First-principles data

hybrid DFT (HSE06) gives Cs2HgTe4 (I-42d) a computed band gap E_g of 1.58 eV.

DD-r²SCANH with spin-orbit coupling gives BaSr2Cl6 (P-3m1) a computed band gap E_g of 8.45 eV.

hybrid DFT (HSE06) gives Ba3Ag2C6S4 (R-3m) a computed band gap E_g of 0.11 eV.

r²SCAN+rVV10 gives Hg3Te2Se (C2) a computed band gap E_g of 0.75 eV.

hybrid DFT (HSE06) gives calcium titanate-type MgAl2O4 a computed band gap E_g of 7.13 eV.

r²SCAN+U gives BaMo(PO4)2 (C2/m) a computed band gap E_g of 1.55 eV.

hybrid DFT (HSE06) gives KBaRuH7 (P-421m) a computed band gap E_g of 3.83 eV.

HSEsol predicts that Rb2CuP3S9 (P1) has a computed band gap E_g of 3.34 eV.

hybrid DFT (HSE06) predicts that Th(SO4)F2 (P4/n) has a computed band gap E_g of 7.21 eV.

DD-r²SCANH with spin-orbit coupling gives BaHfV2O8 (C2/m) a computed band gap E_g of 6.00 eV.

hybrid DFT (HSE06) predicts that Mg3PoSe2 (Imm2) has a computed band gap E_g of 2.06 eV.

r²SCAN+U gives cubic FeV2O4 a computed band gap E_g of 1.05 eV.